formula, space group, functional, remark, net magnetic moment [μB per atom]
Cr2Si, P42/mmc, r2SCAN, -, 0.00
MnAl2O5, Cc, HSE06, the magnetic order is undecided, 0.38
Ba2ZnZrS5, P-1, r2SCAN, -, 0.00
La5CuTi2O7S5, Pmm2, r2SCAN, the magnetic order is undecided, 0.02
manganous oxide (MnO), P4/nmm, r2SCAN+U+rVV10, -, 0.00
YNiHfN3, C2/m, r2SCAN, -, 0.31
Ca2Y2O5, P-1, r2SCAN, -, 0.00
Cs2AuI, Fm-3m, r2SCANh, -, 0.00
Hf2VAu, I4/mmm, r2SCAN, -, 0.56
BeGaSiP3, C2, r2SCAN+rVV10, -, 0.00
Ti3Ta2N4, C2, r2SCAN, -, 0.00
Ni3TiO5, P21/c, r2SCAN+U, -, 0.00